Computed values

ZrO₂:Zn,Mo (6.25 and 6.25 cat%, respectively) in the monoclinic P21/c phase (stress-free, one quasi-random Zr28Zn2Mo2O64 cell) was studied in r2SCAN+rVV10, where its effective coordination number (ECN) of Zn equals 4.8, its mean bond length at Zn sites equals 2.067 Å, its effective coordination number (ECN) of Zr equals 6.6, its mean bond length at Zr sites equals 2.137 Å, its effective coordination number (ECN) of Mo equals 5.9 and its mean bond length at Mo sites equals 1.952 Å.